Calculations on hafnium-site scandium next to hafnium-site tungsten in monoclinic hafnium oxide with HSE06 yield a binding energy (Fermi level in the middle of the gap, isolated defects minus complex) of 0.51 eV and a binding energy (neutral defects, isolated defects minus complex) of 3.23 eV.